Simulation summary

When VC (P63/mmc) (started as wurtzite) is calculated with DFT-PBEsol, the ρ is 5.052 g/cc, the average nearest-neighbour interatomic distance is 1.983 Å, the a is 3.434 Å, the c-axis length is 4.052 Å and the shortest interatomic distance involving V is 1.983 Å. Experimentally, VC (NaCl type, Fm-3m) has a density of 5.8 g/cm³ (X-ray density).

We ran DFT-r2SCAN on NiWAs<sub>2</sub> (P6<sub>3</sub>/mmc, No. 194) and found that its ρ is 10.71 g/cc, its average nearest-neighbour interatomic distance is 2.441 Å, its a is 3.480 Å, its c-axis length is 11.60 Å and its mean As-site bond distance (CN = 6) is 2.480 Å.

We ran DFT-r2SCAN on Sc4Ru3Pd (Cmmm) and found that its ρ is 7.333 g/cc and its average nearest-neighbour interatomic distance is 2.763 Å.

When Ba2Pd3Bi3 (Immm) is calculated with DFT-r2SCAN, the ρ is 8.798 g/cc, the average nearest-neighbour interatomic distance is 2.954 Å, the a is 4.790 Å, the b is 4.870 Å, the c-axis length is 39.51 Å and the avg. 1NN shell distance (Bi site) is 2.857 Å.

When Cu<sub>3</sub>AuS<sub>2</sub> (R32, No. 155) is calculated with DFT-PBEsol, the ρ is 6.868 g/cc, the average nearest-neighbour interatomic distance is 2.180 Å, the a is 6.894 Å, the c-axis length is 7.960 Å and the mean Cu-site bond distance (CN = 2) is 2.157 Å.

We ran DFT-r2SCAN on MgCu<sub>4</sub>Sn (F-43m, No. 216) (ε_[001] = -0.75%, uniaxial) and found that its ρ is 7.740 g/cc, its average nearest-neighbour interatomic distance is 2.598 Å, its shortest center-to-vertex distance in the Cu coordination polyhedron is 2.456 Å, its largest Cu–ligand distance in the first coordination shell is 2.490 Å and its average transverse strain is 0.231 %.

We ran DFT-r2SCAN on YAgSi (P-62m, No. 189) and found that its ρ is 6.228 g/cc, its average nearest-neighbour interatomic distance is 2.777 Å, its a is 7.040 Å, its c-axis length is 4.191 Å and its mean Y-site bond distance (CN = 15) is 3.267 Å.

We ran DFT-r2SCAN on TaGe (F-43m, No. 216) and found that its ρ is 8.570 g/cc, its average nearest-neighbour interatomic distance is 2.518 Å, its a is 5.814 Å and its shortest interatomic distance involving Ta is 2.518 Å.